Computed values

compound, system, method, remark, normal stress at 14.25% strain [GPa], normal stress at 15% strain [GPa]
H solute occupying an interstice in the Σ9 (114)/[1-10] symmetric tilt GB of bcc Mo, "0.21 nm² of GB area per H atom, stretched perpendicular to the GB plane at 0 K, in-plane lattice parameters fixed, bicrystal of 36 sites, 4.5 Å minimum width, GBs 14 Å apart, strain measured from the undoped bicrystal length, tension taken as positive", PBEsol, not fully relaxed, 19.1, 17.2